Simulation summary

vacuum-separated ZrO2 (111) slab containing 5 cation layers and constructed from the monoclinic structure (space group P21/c), bare | one-shot HSE06 on r²SCAN+rVV10 orbitals and geometries (remark: this method missed its lab check; the k-mesh can miss a band edge) | ionisation energy from the bulk band edge (mean of both faces) 7.93 eV
vacuum-separated HfO2 (100) slab containing 6 cation planes and constructed from the antipolar orthorhombic structure (space group Pbca), indexed on a 10.0 × 5.2 × 5.0 Å cell, with 4 H2O taken up on each face per 26 Å² cell | r²SCAN+rVV10 (remark: the same calculation in HSE06 missed its lab check; some molecules are loosely bound and turn easily; sensitive to the arrangement of H; the k-mesh can miss a band edge) | ionisation energy from the bulk band edge (mean of both faces) 7.95 eV
isolated slab with 6 metal-atom layers built from bulk ferroelectric Pca21 Hf0.5Zr0.5O2 in the (001) orientation, polar axis c, Hf and Zr in alternate planes, 1×2 cell, with 1 × (OH⁻ added on the positive face and H⁺ added on the negative face) per 53 Å² cell | r²SCAN+rVV10 (remark: not checked against measurements; sensitive to the arrangement of H; the k-mesh can miss a band edge) | ionization potential (IP) on the positive-polarization side 7.97 eV | IE of the P⁻ face 6.94 eV | EA (positive polar face) 3.99 eV | electron affinity E_vac − E_C on the side with negative bound polarization charge 2.95 eV | theoretical VBM–CBM gap (counting any surface states) 3.98 eV